First-principles data

1. I6 Li2 Se1 (No. 148), sheet, 2 monolayers: MS0 ionization energy 6.59 eV
2. Ga4 N1 P2 Sb1 (No. 156), (11-20) face, t_film = 5.7 Å: SOGGA ionization energy 4.98 eV
3. Al2 In3 P3 Sb2 (No. 8), (010) face, t_film = 4.2 Å: DFT-HSE06 ionization energy 5.74 eV
4. Ga1 O1 (No. 71), (010) face, t_film = 4.0 Å: DFT-HSE06 ionization energy 6.17 eV
5. Hf2Sn2PtSe10, sheet: mTASK ionization energy 6.06 eV
6. Fr1 In1 O2 (No. 122), (110) face, t_film = 6.7 Å: r2SCAN+rVV10 ionization energy 4.67 eV
7. Ag1 As1 O4 Zn1 (No. 82), (100) face, t_film = 7.5 Å: HISS+SOC ionization energy 8.30 eV
8. Al1 Ge1 P1 Sr2 (No. 11), (010) face, t_film = 4.2 Å: DFT (LDA) ionization energy 2.05 eV
9. Ba4SbBr5 (C2/m), (110) surface, 9.5 Å film: DFT (LDA) ionization energy 4.35 eV
10. Hg1 Se2 Tl2 (No. 55), (010) face, t_film = 5.7 Å: DFT-HSE06 ionization energy 5.29 eV
11. Ni1 O2 Rb3, (100) film, thickness of about 9 Å, with substitution of the outermost Rb by Cs: HISS ionization energy 2.69 eV
12. Hg1 S1 (No. 136), (110) face, t_film = 12.7 Å: DFT (LDA) ionization energy 5.78 eV; vs observed: Hg1 S1 (phase not stated): ionisation energy 5.9 eV (photoelectric threshold)
13. rhombohedral HoOF, (10-11) face, t_film = 6.4 Å: DFT-PBEsol ionization energy 5.83 eV
14. In1 K1 O2 (No. 194), (11-20) face, t_film = 5.0 Å: DFT-PBEsol ionization energy 4.35 eV
15. ZnAs2 (P43212), (001) surface, 9.7 Å film: MS0 ionization energy 4.87 eV
16. Na3ScF6 (P21/c), (001) surface, 12.2 Å film: r2SCAN+D3(BJ) ionization energy 7.91 eV
17. Rb5ClI4 (Immm), (001) surface, 12.7 Å film: DFT-HSE06 ionization energy 5.57 eV
18. Fr2 Nb1 Rb1 Te4 (No. 121), (100) face, t_film = 18.4 Å: DFT-r2SCAN (remark: doubtful: the cells may differ in a second way, such as a distortion that only some of them made, so their differences needn't come from the stated change) ionization energy 4.97 eV
19. Be1 S2 Se2 Zn3 (No. 160), (11-20) face, t_film = 9.5 Å: DFT-HSE06 ionization energy 6.53 eV
20. Pb1 Se1 Te1 Zn1 (No. 156), sheet, 3 monolayers: DFT (LDA) (remark: doubtful) ionization energy 5.28 eV
21. As2 B1 Cs3 (No. 15), (110) face, t_film = 20.2 Å: EV93 ionization energy 2.19 eV
22. Ca1 Rb2 Se4 Sn2 (No. 12), (010) face, t_film = 8.3 Å: DFT-r2SCAN ionization energy 4.32 eV
23. Ag1 F1 O1 (No. 12), (010) face, t_film = 7.2 Å: DFT-HSE06 ionization energy 6.02 eV
24. K1 Li1 O1 (No. 64), (001) face, t_film = 6.4 Å: HSEsol ionization energy 4.50 eV
25. Hg3 Se2 Te3 Zn2 (No. 8), (010) face, t_film = 4.3 Å: DFT-r2SCAN ionization energy 5.52 eV
26. Se1 Sn1 Te1 Zn1, sheet: DFT-HSE06 (remark: doubtful) ionization energy 6.35 eV
27. Be1 Se4 Zn3 (No. 160), (11-20) face, t_film = 9.7 Å: DFT-PBEsol ionization energy 5.73 eV
28. Br2 I1 K1 (No. 166), (11-20) face, t_film = 7.9 Å: HISS ionization energy 6.86 eV
29. K1 Se2 V1 (No. 194), (11-20) face, t_film = 3.5 Å: DFT-HSE06 (remark: doubtful: the cells may differ in a second way, such as a distortion that only some of them made, so their differences needn't come from the stated change) ionization energy 4.55 eV
30. RbMo3Se3 (P63/m), (0001) surface, 4.5 Å film: HLE16 ionization energy 5.02 eV
31. Ba1 Cl1 N3 (No. 11), (010) face, t_film = 6.7 Å: DFT-HSE06 ionization energy 6.33 eV
32. CdSnGe2O6 (C2/c), (001) surface, 5.3 Å film: HISS ionization energy 7.18 eV